Computed values

[B2GP-PLYP-D3(BJ)//ωB97X-D3(BJ)] gas-phase electron-impact dissociative ionization e + BH2(CF3) → BH2⁺ + CF3 + 2e (remark: not checked against measurements): thermochemical onset at 0 K = 12.52 eV
[a collision-limit estimate on PBE0-D3(BJ)] gas-phase reaction HfF4(PH3) → HfF4 + PH3 (remark: not checked against measurements): upper bound on log10(k∞/s⁻¹) at 200 °C = 12.0, upper bound on log10(k∞/s⁻¹) at 300 °C = 12.8
[transition-state theory on rev-vdW-DF2//r2SCAN+rVV10] amorphous Al2O3 with 7.2 OH per nm², reaction O-H* + WOCl4 → O-WOCl3* + HCl, 1.11 nm² cell, gas at 10 Pa (remark: this method missed its lab check on sticking probabilities; a higher saddle may lie on the way; one patch of a glass that a learned potential made; other bonds change too; the slab has a lower form): log10(k_rev/s⁻¹) at 250 °C = 8.4, log10 of the reactive sticking coefficient at 250 °C = 0.0
[PBE0-D3(BJ)] gas-phase reaction IrCp(CO)(PH3) → IrCp(PH3) + CO: Ir-C bond distance to the departing ligand in the reactant complex = 1.823 angstrom, total Wiberg-Mayer bond index to the leaving ligand = 1.24, inverse compliance constant of the breaking bond = 477 N/m, Bader charge of the leaving ligand in the reactant = -0.27 e, bond snapping energy (electronic, unrelaxed fragments) = 343 kJ/mol
[r2SCAN-D4//ωB97X-D3(BJ)] gas-phase dissociative ionization e⁻ + SnH2(OMe2) → SnH(OMe2) + H⁺ + 2 e⁻ (remark: not checked against measurements): thermochemical onset at 0 K = 16.29 eV
[r2SCAN + Boltzmann transport] D022 Al3Hf(112) under a thin melt-quenched Al2O3 layer, overlayer of 52 atoms/nm², configurational average (n = 2), 116 Å² surface supercell (remark: this method missed its lab check on pure metals; a learned potential made the layer): diffusivity of surface scattering, 1 - p (0 if perfectly specular) = 0.855, direction-averaged (ρ − ρ_bulk)·d per surface of a thick film = 22.67 μΩ cm nm, thickness-normalised excess resistivity Δρ·d for one surface of a thick film, current in the [11-1] direction = 26.58 μΩ cm nm, thickness-normalised excess resistivity Δρ·d for one surface of a thick film, current in the [1-10] direction = 18.74 μΩ cm nm
[r2SCAN] hcp Ca (space group P63/mmc), r2SCAN structure: average Fermi velocity = 5.12 ×10⁵ m/s
[ωB97X-D3(BJ)] gaseous TeI3⁺, singlet, cation of: tellurium triiodide: energy of zero-point vibrations = 0.057 eV